r2SCAN on r2SCAN+rVV10 geometries gives a C atom (in C2H6Ga; bonded to 3 H and Ga; one of 2 alike) of the adsorbed product of the step O-H* + GaMe3 → O-GaMe2* + CH4 on hydroxylated α-Al₂O₃(0001) surface with 15.3 bridging OH groups per nm² (coverage 0.73 per nm²) (remark: the product may have lower forms) a spread of the C 1s initial-state shifts across like atoms (highest minus lowest) of 0.25 eV.